First-principles data

r²SCAN predicts that B-type Lu$_{2}$O$_{3}$ (calculated at 300 K) has a lattice contribution to the thermal conductivity along a within one grain of size 100 nm of 2.9 W/m-K, a lattice thermal conductivity along the b axis within a single 100 nm grain of 4.5 W/m-K and a lattice contribution to the thermal conductivity along c within one grain of size 100 nm of 3.0 W/m-K. r2SCAN+U and HSE06 predicts that monoclinic copper nickel iron oxide (CuNiFe$_{4}$O$_{8}$) [C2/m] has a static relative permittivity of 14.1.